Calculated properties

Within scalar-relativistic MP2, an isolated pair of neutral Sc and Os atoms (lowest electronic state found, relative to the separate atoms) (remark: not checked against measurements) is found to have an interaction energy at a separation of 0.45 Å of 2893.7 eV, an interaction energy at a separation of 0.5 Å of 2077.9 eV, an interaction energy at a separation of 0.6 Å of 1141.9 eV, an interaction energy at a separation of 0.7 Å of 650.5 eV, an interaction energy at a separation of 0.8 Å of 372.6 eV and an interaction energy at a separation of 0.9 Å of 216.6 eV.

Within DFT (PBEsol), Al_ad on fcc Al(331) (unreconstructed) (remark: not checked against measurements) is found to have an energy of formation relative to the bulk of 0.26 eV.

Within RPBE//rev-vdW-DF2, the reaction CH2* → CH* + H* on Si-terminated MnP-type RhSi(011) (axes b < a < c) (remark: not checked against measurements) is found to have a Δ<sub>r</sub>E for separately adsorbed species of 0.74 eV.

CH₃CH₂C(O)CHCCHC* → CH₃CHC(O)CHCCHC* + H* on Ru(0001) was studied in RPBE//rev-vdW-DF2, where its forward barrier E<sub>a</sub>,fwd, referenced to the adsorbed reactant equals 0.53 eV.